| Crystal | Symmetry | Case | Theory | Optical absorption threshold at 10 per micron [eV] | Reflectivity at 589 nm [%] | 589 nm refractive index | k at 589 nm | 193 nm refractive index | k at 193 nm | measured |
|---|---|---|---|---|---|---|---|---|---|---|
| SiSe2 | Ibam | at 4 GPa | DSH | 4.034 | 19.25 | 2.563 | 0.000 | 3.050 | 1.637 | - |
| orthorhombic perovskite yttrium orthoscandate | - | uniaxial strain ∥ [001]: -3% | r²SCAN | 5.442 | 12.93 | 2.123 | 0.000 | 2.855 | 1.000 | - |
| Na2SnCl4I2 | I4/mmm | - | GW (G₀W₀@r²SCAN) | 5.106 | 7.934 | 1.784 | 0.000 | 2.038 | 0.038 | - |
| Th4N2Sb2SO | C222 | - | sX-LDA | 1.189 | 38.01 | 3.878 | 1.108 | 1.611 | 1.745 | - |
| CsLiO8BrCl | R3m | - | GGA-PBEsol | 4.397 | 8.256 | 1.806 | 0.000 | 2.193 | 0.177 | - |
| manganese(II) molybdate | P4/nbm | fixed CaMoO4 cell | r²SCAN | 3.197 | 18.88 | 2.537 | 0.016 | 2.166 | 1.237 | unstrained MnMoO4 (C2/m): refractive index = 2.11 (mean index, strongly birefringent) |
| ZnO | P3m1 | -2.4% uniaxial strain along [11-20] | r²SCAN | 3.048 | 12.51 | 2.039 | 0.295 | 2.014 | 0.399 | unstrained ZnO (zincite, P63mc): refractive index = 2.013 (at 589 nm) |
| Rb2Ag2ZrSe4 | C222 | - | r²SCAN | 2.906 | 19.73 | 2.598 | 0.000 | 1.933 | 1.102 | - |
| Sn3GeTe4 | P2/c | uniaxial strain ∥ [001]: -1.5% | r²SCAN | 0.773 | 72.33 | 3.235 | 5.370 | 1.391 | 1.690 | - |
| Cd5Pb3S7Te | Cm | - | GGA-PBEsol | 2.105 | 33.44 | 3.678 | 0.468 | 1.618 | 1.878 | - |
| MgSnSi2O7 | C2 | on the lattice of MgTiSi2O7 | GGA-PBEsol | 5.251 | 8.570 | 1.828 | 0.000 | 1.933 | 0.371 | - |
| LiCa2AgCl6 | R3 | P = 2 GPa | r²SCAN | 5.645 | 8.504 | 1.823 | 0.000 | 2.169 | 0.279 | - |